First-principles data

Task: estimate the scalar-relativistic ωB97M-V result for an isolated pair of neutral H and Ni atoms (lowest electronic state found, head-on collision, by centre-of-mass energy) (remark: not checked against measurements).
Answer: closest-approach distance at 1 eV 0.978 Å, closest-approach distance at 3 eV 0.910 Å, closest-approach distance at 10 eV 0.771 Å, closest-approach distance at 30 eV 0.600 Å, closest-approach distance at 100 eV 0.4194 Å and closest-approach distance at 300 eV 0.2813 Å

Q: What does scalar-relativistic CCSD(T) give for an isolated system of one neutral yttrium atom and one neutral tellurium atom (lowest electronic state found, head-on collision, by centre-of-mass energy) (remark: not checked against measurements; less sure, as one determinant describes the pair poorly)?
A: The closest-approach distance at 30 eV is 1.570 Å.

Task: estimate the scalar-relativistic MP2 result for an isolated system of one neutral titanium atom and one neutral tungsten atom (lowest electronic state found, head-on collision, by centre-of-mass energy) (remark: not checked against measurements; lacks spin-orbit coupling, which matters here).
Answer: closest-approach distance at 100 eV 1.034 Å

Q: What does scalar-relativistic PBE0 give for an isolated system of one neutral ruthenium atom and one neutral cadmium atom (lowest electronic state found, head-on collision, by centre-of-mass energy) (remark: not checked against measurements)?
A: The closest-approach distance at 1000 eV is 0.700 Å and the closest-approach distance at 3000 eV is 0.502 Å.